{"formula": "Hg₂Cd₃S₅", "sg": "I-4m2, No. 119", "xc": "DFT-HSE06", "remark": "doubtful: it includes the strain energy of another functional's geometry", "enthalpy of formation [eV atom⁻¹]": -0.53}
{"formula": "Al₂GaBP₄", "sg": "P3m1, No. 156", "case": "+0.5% (0001) biaxial strain", "xc": "DFT-PBEsol", "mean atomic volume [Å3/atom]": 18.2}
{"formula": "AlLi₂H₅", "sg": "P4/mmm, No. 123", "xc": "evGW0@PBEsol", "calculated direct band gap [eV]": 4.358}
{"formula": "PdSe₂", "sg": "P2₁/c, No. 14", "case": "+2% biaxial strain in (001), no Poisson relaxation", "xc": "r2SCAN+rVV10", "minimum optical phonon frequency ω_min at the Γ point (imaginary modes negative) [cm^-1]": 78.63}
{"formula": "Ni₂ScCaAs₂", "sg": "P-3m1, No. 164", "case": "in the unit cell of CaYNi₂As₂", "xc": "DFT-r2SCAN", "mean nearest-neighbour (NN) spacing [angstrom]": 2.558, "average Sc-site bond length (12 nearest neighbors) [angstrom]": 2.937}
{"formula": "Au₅Pd", "sg": "Cmmm, No. 65", "xc": "BLYP", "remark": "doubtful: it includes the strain energy of another functional's geometry", "enthalpy of formation [eV atom⁻¹]": 0.02}
{"formula": "HfBaP₂O₈", "sg": "C2/m, No. 12", "case": "uniaxial [001] strain of -0.75%", "xc": "optB88-vdW", "calculated band gap Eg [eV]": 5.09}
{"formula": "rutile-type RuO₂", "case": "shear strain of +1.12% between the [100] and [001] directions", "xc": "DFT-PBEsol", "calculated band gap Eg [eV]": 0.00, "lab value": "unstrained RuO2 (rutile, P42/mnm): band gap 0 eV (metallic, no gap)"}
{"formula": "ZnCd₃O₄", "sg": "Cmmm, No. 65", "xc": "DFT-PBEsol", "enthalpy of formation [eV atom⁻¹]": -1.11}
{"formula": "Ag₃Ru₃MoW", "sg": "Amm2, No. 38", "xc": "PET-OMAD-S (machine-learned potential)", "remark": "without LO-TO splitting", "top zone-centre optical mode [cm^-1]": 232}
{"formula": "TaHf₃Se₆Te₂", "sg": "P2/m, No. 10", "xc": "r2SCAN+D3(BJ)", "calculated band gap Eg [eV]": 0.00}
{"formula": "Y₂SiTe", "sg": "P4/mmm, No. 123", "xc": "TM", "enthalpy of formation [eV atom⁻¹]": -1.10}
{"formula": "Zn₄CdSe₅", "sg": "R3m, No. 160", "xc": "PET-OMAD-S (machine-learned potential)", "mean atomic volume [Å3/atom]": 23.5}
{"formula": "FeMn₃", "sg": "Pm-3m, No. 221", "xc": "DFT-PBEsol", "enthalpy of formation [eV atom⁻¹]": 0.00}
{"formula": "Pb₅S₄Te", "sg": "R-3m, No. 166", "case": "-2% (11-20) biaxial strain", "xc": "DFT-PBEsol", "remark": "without LO-TO splitting", "top zone-centre optical mode [cm^-1]": 237}
{"formula": "TiSe₃", "sg": "P2₁/m, No. 11", "case": "shear strain of +1.2% between the [010] and [100] directions", "xc": "r2SCAN+D3(BJ)", "strain energy Es [meV/atom]": 0.260, "shear stress [GPa]": 0.314}
{"formula": "AgLaLi₂I₆", "sg": "P-3m1, No. 164", "xc": "DFT-HSE06", "enthalpy of formation [eV atom⁻¹]": -1.30}
{"formula": "NbTaSi₂As₂", "sg": "P4mm, No. 99", "xc": "DFT-HSE06", "calculated band gap Eg [eV]": 0.00}
{"formula": "LaZnAl", "sg": "P4/nmm", "xc": "revTPSS", "electronic density of states near the Fermi level (within about 0.2 eV) [states/eV per atom]": 0.872}
{"formula": "MgZrRuAg", "sg": "P4mm", "case": "on the lattice of MgZrRuRh", "xc": "TM", "calculated band gap Eg [eV]": 0.00}
{"formula": "AuCuV₆", "sg": "Pm-3, No. 200", "xc": "MACE-MPA-0 (machine-learned potential)", "enthalpy of formation [eV atom⁻¹]": 0.03}
{"formula": "W3Ge", "sg": "P4/mmm", "xc": "DFT-HSE06", "calculated band gap Eg [eV]": 0.00}
{"formula": "Al₃As₂Sb", "sg": "P3m1, No. 156", "case": "+2% biaxial strain in (0001), no Poisson relaxation", "xc": "PET-MAD-S 1.6 (machine-learned potential)", "strain energy Es [meV/atom]": 8.929, "average in-plane stress (tensile positive) [GPa]": 2.746}
{"formula": "HfVS2Se2", "sg": "C2/m", "xc": "r2SCAN+rVV10", "electronic density of states near the Fermi level (within about 0.2 eV) [states/eV per atom]": 0.324, "spin polarization near the Fermi level [%]": 72.32, "highest spin moment of any atom [μB]": 1.342}